* adsorbate-free anatase TiO2(001), etch step *TiF3 + HF(g) → *TiF3-F + H (on 1 OH) (HF splitting its H-F bond; once the site has reacted with 3 HF), 1.28 nm^2 surface supercell: r²SCAN+rVV10 (remark: the surface is metastable, as it has a lower form) titanium-fluorine distance in the transition-state geometry, for the bond that forms 2.69 angstrom, F-H separation at the saddle point (bond broken in the reaction) 0.98 angstrom, ω_imag at the TS, lower bound on its absolute value 68 cm-1